Computed values

Calculations on oxygen vacancy point defect in non-crystalline InGaZnO₄ (168-atom sample no. 2) with HSE06 (relaxed in HSE06) + transition-state theory with r2SCAN prefactors (remark: a learned potential made the glass; not checked against measurements) yield an effective activation energy of defect diffusion, charge state +2, 100 to 400 °C of 1.19 eV and a log10 of the pre-exponential factor of the diffusion coefficient in cm²/s, q = +2, from 100 to 400 °C of -1.9. With r2SCAN+rVV10, we obtain for the reaction O-H* + SiH2(NHtBu)2 → O-SiH2(NHtBu)* + tBuNH2 (first ligand exchange) on α-cristobalite SiO₂(101) surface with a single-silanol density of 4.9 nm⁻² (1.63 nm² cell) a difference in zero-point energy between the transition state and the adsorbed state of 0.02 eV, a change in the transition-state energy on including ZPE, versus separated reactants of 0.04 eV, a zero-point vibrational energy (ZPVE) correction to the adsorption energy of the reactant before it reacts of 0.02 eV and a change in the reaction energy on including ZPE, for separated reactants going to separated products of 0.05 eV. Calculations on CHOH(ads) → CH(ads) + OH(ads) on Ru(101̄5) with harmonic transition-state theory on optB88-vdW//rev-vdW-DF2 (remark: the same calculation in rev-vdW-DF2 missed its lab check on barriers) yield a decadic logarithm of the forward rate coefficient in s⁻¹ at 200 °C of 7.5, a decadic logarithm of the forward rate coefficient in s⁻¹ at 300 °C of 8.3, a decadic logarithm of the forward rate coefficient in s⁻¹ at 400 °C of 8.9 and a 300 °C reverse rate constant per site at unit coverages, log10(k/s⁻¹) of -4.3.